First-principles data

When Ag2Cu4BiAsSe8 (Amm2) is calculated with HSE06, the mixing energy relative to AgCu₂AsSe₄ and AgCu₂BiSe₄ in the I4̄2m structure is 8.291 meV per atom.